DFT results

r2SCAN ΔSCF gives the point defect Sn_Si in sinoite (Si2N2O) (charge 0, atom: Si with 1 O at 1.62 Å and 3 N at 1.72 to 1.73 Å, 3.2 Å from the defect) (remark: such values missed their lab check; the frozen core may make Si's shifts 10 to 20% too large) a Si 2p core-level shift relative to the perfect crystal of -0.27 eV, an initial-state Si 2p binding-energy shift with respect to the pristine crystal of -0.22 eV and a final-state contribution to the Si 2p core-level shift relative to the perfect crystal of -0.05 eV.

ωB97X-D3(BJ) predicts that gaseous ScBr3 has a dipole moment μ of 0.01 D.

transition-state theory on optB88-vdW//r2SCAN+rVV10 (no better than guessing on published processes) gives the initial uptake of tricarbonyl(trimethylenemethane)ruthenium with no inhibitor on clean (0001) surface of ruthenium in comparison with amorphous Ta2O5 bearing 4.7 OH per square nanometer (precursor at 10 Pa) (remark: r2SCAN+rVV10 missed its lab check on sticking probabilities; first steps on ideal surfaces, not a film's selectivity; one patch of a glass that a learned potential made; the limits are for a further step that takes 1 s or no time; the slab has a lower form; this approach missed its lab check on selectivity; uptake on Ru(0001) may be too high; uptake on Ta2O5 may be too low) a lower bound on log10(r_uptake on Ru(0001) / r_uptake on Ta2O5) at 150 °C of 5.2, a lower bound on log10(r_uptake on Ru(0001) / r_uptake on Ta2O5) at 250 °C of 5.1, a lower bound on log10(r_uptake on Ru(0001) / r_uptake on Ta2O5) at 350 °C of 5.0, an upper bound on log10 of the uptake-rate ratio, Ru(0001) to Ta2O5, at 150 °C of 7.1, an upper bound on log10 of the uptake-rate ratio, Ru(0001) to Ta2O5, at 250 °C of 9.2 and an upper bound on log10 of the uptake-rate ratio, Ru(0001) to Ta2O5, at 350 °C of 9.8.

r2SCAN+rVV10 predicts that wurtzite Ga0.75Sc0.25N doped with 16.7% B on the cation sites (stress-free, one quasi-random Ga28Sc12B8N48 cell) has an effective coordination number of Ga of 3.9, a mean bond length at Ga sites of 1.948 Å, an effective coordination number of B of 3.7, a mean bond length at B sites of 1.611 Å, an effective coordination number of Sc of 4.0 and a mean bond length at Sc sites of 2.070 Å.

r2SCAN on PBEsol geometries predicts that randomly distributed substitutional Al on Ir sites in cubic Ir in #225 (2.9 per 100 lattice sites) has a DOS at EF of 0.84 states/(eV atom).

LAK gives hexagonal ZrAuGa in #187 (r2SCAN structure) an average Fermi velocity of 4.11 ×10⁵ m/s.

rev-vdW-DF2 with HSE06 band edges gives the point defect C_O in tetragonal HfSiO4 in #141 (with the pure elements as reservoirs) (remark: not checked against measurements) a midgap formation energy of 8.94 eV and an equilibrium charge state for a mid-gap Fermi level of -1 e.

HSE06 gives the C_O-Mg_Si complex in quartz (SiO2) in #154 (charge 0, spin 1, about C1 symmetry, nucleus: O with 1 C at 1.35 Å, 1 Si at 1.69 Å and 1 Mg at 2.13 Å, 1.35 Å from the atom with the most spin) (remark: the ground state is unsure) a ¹⁷O A-tensor eigenvalue of smallest magnitude of 8.33 MHz, a ¹⁷O principal hyperfine coupling constant (middle by magnitude) of -10.9 MHz, a largest-magnitude principal value of the ¹⁷O hyperfine tensor of -21.5 MHz and a core correction A1c to the ¹⁷O Fermi-contact hyperfine coupling of 11.7 MHz.

PBE0-D3(BJ)/SMD//B3LYP-D4 gives H3O⁺-assisted hydrolysis of SiF3–OSi(OH)F2 (a cluster mimicking SiO2) at the Si–O bond in water (3 further explicit waters, etchant at 1 mol/L, a second alternative to the lowest path found, associative path) (remark: this method missed its lab check; probably too high, as the hydronium must stay beside the bond) a Gibbs free energy barrier at 25 °C (largest rise from the reactants or any preceding minimum) of 76.1 kJ/mol.

r2SCAN predicts that an O atom (of a hydroxyl; neighbours In at 2.14 Å (which has 5 O), In at 2.25 Å (6 O); H at 0.989 Å; 0.99 Å from the defect) at interstitial H (charge +1; as a hydroxyl; nearest metals In at 2.7 Å, In at 2.7 Å, In at 2.8 Å, In at 3.1 Å and In at 3.3 Å) in non-crystalline In2O3 (remark: such values missed their lab check; a learned potential made the glass; includes a lasting rearrangement of the glass) has a ¹⁷O quadrupolar coupling constant C_Q of -5.05 MHz and a quadrupolar asymmetry of 0.70.

a collision-limit estimate on PBE0-D3(BJ) gives the gas-phase reaction Sn(NMe2)2(OiPr)2 → Sn(NMe2)2(OiPr) + OiPr (remark: not checked against measurements) a log10 k∞ (s⁻¹), upper bound, 200 °C of -11.8, a log10 k∞ (s⁻¹), upper bound, 300 °C of -6.1 and a log10 k∞ (s⁻¹), upper bound, 400 °C of -2.1.

CCSD(T)//ωB97X-D3(BJ) predicts that the gas-phase dissociation HCOCl → ClCO + H (remark: not checked against measurements) has a bond dissociation energy (BDE) at 0 K of 3.86 eV.